{"formula": "wurtzite AlN alloyed with Be and Hf at 16.7% and 16.7% of the cation sites, respectively", "case": "zero pressure, one Al32Be8Hf8N48 SQS, single-domain state", "xc": "DFT (r2SCAN)", "remark": "not checked against measurements", "stiffness matrix element C11 [GPa]": 310, "stiffness matrix element C12 [GPa]": 135, "stiffness matrix element C13 [GPa]": 128, "stiffness matrix element C33 [GPa]": 268, "stiffness matrix element C44 [GPa]": 109}
{"formula": "wurtzite AlN with substitutional Hf (8.33% of cations) and substitutional C (8.33% of anions)", "case": "zero pressure, one Al44Hf4C4N44 SQS, single-domain state", "xc": "hybrid DFT (HSE06)", "remark": "not checked against measurements", "stiffness matrix element C11 [GPa]": 377, "stiffness matrix element C12 [GPa]": 153, "stiffness matrix element C13 [GPa]": 111, "stiffness matrix element C33 [GPa]": 339, "stiffness matrix element C44 [GPa]": 124}
{"formula": "Al0.75Sc0.25N (wurtzite), Zr content 6.25% of cation sites, compensating cation vacancies 2.08% of cation sites", "case": "single-domain (0001) epitaxial film, +3% biaxial strain, alloy modeled by one Al32Sc12Zr3N48 SQS", "xc": "r²SCAN+rVV10", "remark": "not checked against measurements", "stiffness matrix element C11 [GPa]": 277, "stiffness matrix element C12 [GPa]": 133, "stiffness matrix element C13 [GPa]": 129, "stiffness matrix element C33 [GPa]": 30, "stiffness matrix element C44 [GPa]": 125}
{"formula": "wurtzite AlN alloyed with Be and Zr at 4.17% and 4.17% of the cation sites, respectively", "case": "zero pressure, one Al44Be2Zr2N48 SQS, single-domain state", "xc": "hybrid DFT (HSE06)", "remark": "not checked against measurements", "stiffness matrix element C11 [GPa]": 384, "stiffness matrix element C12 [GPa]": 141, "stiffness matrix element C13 [GPa]": 116, "stiffness matrix element C33 [GPa]": 349, "stiffness matrix element C44 [GPa]": 117}
{"formula": "wurtzite AlN alloyed with Zn and Ta at 4.17% and 2.08% of the cation sites, respectively", "case": "zero pressure, one Al45Zn2TaN48 SQS, single-domain state", "xc": "hybrid DFT (HSE06)", "remark": "not checked against measurements", "stiffness matrix element C11 [GPa]": 390, "stiffness matrix element C12 [GPa]": 140, "stiffness matrix element C13 [GPa]": 112, "stiffness matrix element C33 [GPa]": 360, "stiffness matrix element C44 [GPa]": 117}
{"formula": "wurtzite GaN alloyed with Zn and Ti at 16.7% and 16.7% of the cation sites, respectively", "case": "single-domain (0001) epitaxial film, 0% biaxial strain, alloy modeled by one Ga32Zn8Ti8N48 SQS", "xc": "DFT (LDA)", "remark": "not checked against measurements", "stiffness matrix element C11 [GPa]": 317, "stiffness matrix element C12 [GPa]": 143, "stiffness matrix element C13 [GPa]": 120, "stiffness matrix element C33 [GPa]": 324, "stiffness matrix element C44 [GPa]": 78}
{"formula": "wurtzite AlN with Be on 12.5% of the cation sites and compensating vacancies on 4.17% of the N sites", "case": "stress-free, one quasi-random Al42Be6N46 cell, single domain", "xc": "r²SCAN+rVV10", "remark": "not checked against measurements", "stiffness matrix element C11 [GPa]": 368, "stiffness matrix element C12 [GPa]": 132, "stiffness matrix element C13 [GPa]": 103, "stiffness matrix element C33 [GPa]": 345, "stiffness matrix element C44 [GPa]": 110}
{"formula": "ZnO (wurtzite), Mg content 66.7% of cation sites", "case": "single-domain (0001) epitaxial film, +2% biaxial strain, alloy modeled by one Mg32Zn16O48 SQS", "xc": "r²SCAN+rVV10", "remark": "not checked against measurements", "stiffness matrix element C11 [GPa]": 199, "stiffness matrix element C12 [GPa]": 111, "stiffness matrix element C13 [GPa]": 108, "stiffness matrix element C33 [GPa]": 95, "stiffness matrix element C44 [GPa]": 61}